ZnAl (space group P-6m2)
functional: DFT-PBEsol
density: 4.962 g/cm³
mean nearest-neighbour distance: 2.780 angstrom
unit-cell edge length a: 2.780 angstrom
length of lattice vector c: 4.618 angstrom
⟨d⟩ from the Al site to its 12 NNs: 2.796 angstrom

MnCoS (space group P4/nmm)
functional: DFT-PBEsol
density of electronic states g(E) within roughly 0.4 eV on either side of the Fermi level: 0.719 states/eV per atom
spin polarisation in the vicinity of the Fermi level: -10.51 %
maximum local spin moment: 3.310 μ_B

AlIn3As4 (space group P-43m), on the lattice of AlGa3As4
functional: HSE06@PBE
computed Eg: 1.98 eV

Hf4La2LiNaO12 (space group P1)
functional: WC
computed smallest direct gap: 3.876 eV

TiHfS4 (space group Cmmm), under biaxial strain of +4.5% in the (001) plane, other dimensions fixed
functional: DFT-PBE
computed Eg: 0.20 eV

CdCaO2 (space group P4/mmm)
functional: DFT (LDA)
mean atomic volume: 13.7 Å3/atom

LaCaAlTiO6 (space group F-43m)
functional: DFT-PBE
mean atomic volume: 11.4 Å3/atom

β-quartz germanium(IV) oxide (space group P6_222)
functional: DFT-PBE
computed smallest direct gap: 3.069 eV
expt.: GeO2 (rutile, P42/mnm): band gap 4.68 eV

NaSb2NbO6 (space group P4mm), under 1 GPa
functional: PBE+D3(BJ)
remark: doubtful
distance from antimony to the closest atom in its first coordination shell: 1.998 angstrom

Al3CuNi2 (space group P4mm), uniaxially strained by +1.6% along [001]
functional: PW91
mean atomic volume: 12.8 Å3/atom

Al6Ni2Ru (space group P-3m1)
functional: DFT-PBE
density of electronic states g(E) within roughly 0.2 eV on either side of the Fermi level: 0.507 states/eV per atom

RuO4 (ruthenium tetraoxide) (space group C2/c), uniaxially strained by +0.8% along [001]
functional: PET-OMAD-S+D3(BJ) (machine-learned potential)
mean atomic volume: 14.9 Å3/atom